Computed values

| formula | case | functional | remark | ⁶⁷Zn NMR quadrupolar coupling parameter C_Q [MHz] |
|---|---|---|---|---|
| Ga-Zn-O in the amorphous phase (Ga:Zn at. ratio 1:2) | Zn atom (bonded to 4 O; 2.48 Å from the defect) at interstitial H (charge +1; as a hydroxyl; nearest metals Zn at 2.5 Å, Ga at 2.5 Å, Zn at 2.6 Å, Zn at 2.9 Å and Zn at 3.1 Å) | HSE06 on r2SCAN geometries | such values missed their lab check; a learned potential made the glass | 29.4 |